Computed values

When GeHfO4 in I41/amd, No. 141 is calculated with r2SCAN, the formation energy per atom is -2.88 eV atom⁻¹. We ran r2SCAN+SOC on the point defect v_W[0] in CuNb4RuW2 in R-3m, No. 166 (32-site supercell) and found that its density of states N(E) averaged over approximately EF ± 0.4 eV is 0.593 states/eV per atom. When the point defect In_Ge in stannite Cu2GeS4Zn (1 in every 5 substituted) is calculated with AM05, the calculated maximum gap around the Fermi energy is 0.435 eV and the calculated energy gap between occupied and unoccupied states is 0.000 eV. In experiments on undoped Cu2GeS4Zn (stannite, I-42m), the band gap is 2.25 eV (300 K, direct). When the point defect Si_In (site 5 of 8) in In8P3Sb5 in Cm, No. 8 (1 in every 24 substituted) is calculated with LDA, the calculated energy gap between occupied and unoccupied states is 0.000 eV.